DFT results

formula	space group	functional	mean separation ⟨d⟩ between antimony and its 9 closest neighbors [angstrom]
Ti₄Zr₄Bi₃Sb (titanium zirconium bismuth antimonide)	Amm2	DFT-r2SCAN	2.977